Simulation summary

| Compound | Space group | System | Theory | Remark | Result |
|---|---|---|---|---|---|
| PdNiGeSi | Pm | - | WC | - | density of states within about 0.4 eV of the Fermi energy 0.289 states/eV per atom |
| WHf3Se2Te6 | P3m1 | - | LAK | - | density of states within about 0.4 eV of the Fermi energy 0.338 states/eV per atom |
| Ta₅NbN₆ | P6̄ | +2.4% strain applied along the [112̄0] axis | LAK | - | density of states within about 0.4 eV of the Fermi energy 0.091 states/eV per atom; strain-induced change in total energy 8.891 meV atom⁻¹; longitudinal stress in uniaxial tension (+) or compression (−) 10.20 GPa |
| PdNi₇Ge₄Si₄ | Pm | uniaxially strained by +1.6% along [001], zero transverse strain | PBEsol | - | density of states within about 0.4 eV of the Fermi energy 0.309 states/eV per atom; strain-induced change in total energy 2.219 meV atom⁻¹; longitudinal stress in uniaxial tension (+) or compression (−) 3.298 GPa |
| Ni₄Bi₃Sb | P3̄m1 | P3̄m1-type order, 50% pairs of dissimilar atoms | PBE | - | density of states within about 0.4 eV of the Fermi energy 0.599 states/eV per atom |
| Ti₃W₃Al₂C₄ | P3m1 | - | PBE | - | density of states within about 0.4 eV of the Fermi energy 0.395 states/eV per atom |
| Hg₆SeTe₅ | Cmmm | - | LDA | - | density of states within about 0.4 eV of the Fermi energy 0.514 states/eV per atom |
| TaReSn₂S₈ | Pmm2 | - | r2SCAN+rVV10 | - | density of states within about 0.4 eV of the Fermi energy 0.264 states/eV per atom |
| TaMo3S5Te3 | Pm | +1.6% uniaxial strain along [100] | r2SCAN+D3(BJ) | - | density of states within about 0.4 eV of the Fermi energy 0.281 states/eV per atom |
| Fe₉PtPdNi | Amm2 | -1.5% (100) biaxial strain | PBEsol | - | density of states within about 0.4 eV of the Fermi energy 1.178 states/eV per atom; spin polarisation in the vicinity of the Fermi level -33.86 %; largest single-site spin moment (m_max) 2.583 μ_B; average in-plane stress (σxx + σyy)/2 (tensile > 0) -1.803 GPa |
| GeTaCSn | P3m1 | at a pressure of 2 GPa | PBE | - | density of states within about 0.4 eV of the Fermi energy 0.470 states/eV per atom |
| NbTi₃Si₈ | Pmm2 | -2% strain applied along the [100] axis | PBE | doubtful: the average over energy may be far from the value at the Fermi level itself, and can even change the other way | density of states within about 0.4 eV of the Fermi energy 0.322 states/eV per atom |
| cobalt ferrite | Fd3̄m | at a pressure of 10 GPa | PBEsol | - | density of states within about 0.4 eV of the Fermi energy 0.784 states/eV per atom; spin polarisation in the vicinity of the Fermi level -89.67 %; largest single-site spin moment (m_max) 2.107 μ_B |
| Cd3BiO8 | R-3m | - | r2SCAN | doubtful | density of states within about 0.4 eV of the Fermi energy 1.272 states/eV per atom |
| Be₂LiZnAl₂ | Pm | in the Be₂CuZnAl₂ lattice | PBEsol | - | density of states within about 0.4 eV of the Fermi energy 0.264 states/eV per atom |
| Ni4Sb3S5 | R3 | on the lattice of Ni4As3S5 | PBEsol | - | density of states within about 0.4 eV of the Fermi energy 0.477 states/eV per atom |
| Nb₅MoN₆ | P6̄m2 | +1.6% (0001) biaxial strain | rSCAN | - | density of states within about 0.4 eV of the Fermi energy 0.172 states/eV per atom; strain-induced change in total energy 12.48 meV atom⁻¹; average in-plane stress (σxx + σyy)/2 (tensile > 0) 11.22 GPa |
| Ta₄AlC₃ MAX phase | - | -1.2% (0001) biaxial strain | PBEsol | - | density of states within about 0.4 eV of the Fermi energy 0.293 states/eV per atom; strain-induced change in total energy 6.056 meV atom⁻¹; average in-plane stress (σxx + σyy)/2 (tensile > 0) -6.352 GPa |
| TiNbAlC | P3̄m1 | P3̄m1-type order, 17% pairs of dissimilar atoms | r2SCAN | - | density of states within about 0.4 eV of the Fermi energy 0.339 states/eV per atom; relative energy vs. the P3̄m1 ordering with 0% heteroatomic pairs -7.355 meV atom⁻¹ |
| Fe₂Co₂PtNi | Amm2 | +2% (001) biaxial strain | PBE | - | density of states within about 0.4 eV of the Fermi energy 0.961 states/eV per atom; spin polarisation in the vicinity of the Fermi level -60.58 %; largest single-site spin moment (m_max) 2.791 μ_B; strain-induced change in total energy 3.953 meV atom⁻¹; average in-plane stress (σxx + σyy)/2 (tensile > 0) 2.753 GPa |
| VNbO₄ | P2₁ | +1% strain applied along the [100] axis | PBEsol | - | density of states within about 0.4 eV of the Fermi energy 0.441 states/eV per atom; spin polarisation in the vicinity of the Fermi level 71.69 %; largest single-site spin moment (m_max) 1.623 μ_B; strain-induced change in total energy 0.508 meV atom⁻¹; longitudinal stress in uniaxial tension (+) or compression (−) 1.764 GPa |
| Mo3ReS5Se3 | P3m1 | -1.6% biaxial strain in the (0001) plane | PBE | doubtful: the cells may be in different spin or electronic states, so their differences needn't come from the stated change | density of states within about 0.4 eV of the Fermi energy 0.251 states/eV per atom |
| TaTiN₂ | P6̄ | biaxially strained by +1.5% in the (0001) plane, cell otherwise fixed | PBE | - | density of states within about 0.4 eV of the Fermi energy 0.373 states/eV per atom |
| WNbAl10 | P312 | -3% uniaxial strain along [0001] | rev-vdW-DF2 | doubtful | density of states within about 0.4 eV of the Fermi energy 0.299 states/eV per atom |
| AuInTe₂ | P6̄m2 | - | LAK | - | density of states within about 0.4 eV of the Fermi energy 0.458 states/eV per atom |
| Nb₃Ti₂Si₃ | P6₃/mcm | - | r2SCAN | - | density of states within about 0.4 eV of the Fermi energy 0.838 states/eV per atom |
| V₃Se₄ | C2/m | antiferromagnetic order between adjacent (010) planes | PBEsol | - | density of states within about 0.4 eV of the Fermi energy 0.617 states/eV per atom; largest single-site spin moment (m_max) 1.567 μ_B; energy relative to the solution obtained from ferromagnetic initial spins -3.25 meV per V atom |
| Nb₂CN | Cmmm | [010], [001] shear strain component = +2.25% | PBE | - | density of states within about 0.4 eV of the Fermi energy 0.399 states/eV per atom |
| Hf₂Zr₂Se₅Te₃ | Pm | biaxially strained by +2.4% in the (100) plane, cell otherwise fixed | LDA | - | density of states within about 0.4 eV of the Fermi energy 0.199 states/eV per atom |
| Ga₃N₂P | P3m1 | biaxially strained by +2.4% in the (0001) plane, cell otherwise fixed | r2SCAN | - | density of states within about 0.4 eV of the Fermi energy 0.038 states/eV per atom; strain-induced change in total energy 15.33 meV atom⁻¹; average in-plane stress (σxx + σyy)/2 (tensile > 0) 6.961 GPa |
| HfSn₃Se₈ | Pm3̄m | - | PBE | - | density of states within about 0.4 eV of the Fermi energy 0.764 states/eV per atom |
| Ta₄WN₄Cl₄ | P3m1 | at a pressure of 2 GPa | rev-vdW-DF2 | - | density of states within about 0.4 eV of the Fermi energy 0.525 states/eV per atom |